{"formula": "GaOCl", "sg": "Pmmn", "xc": "r2SCAN+rVV10", "field gradient Vzz (Ga) [×10²¹ V/m²]": -5.34, "field gradient's asymmetry (Ga)": 0.32, "quadrupole coupling size (Ga) [MHz]": 22.1, "highest NQR line (Ga) [MHz]": 11.2, "field gradient Vzz (O) [×10²¹ V/m²]": 4.06, "field gradient's asymmetry (O)": 0.23}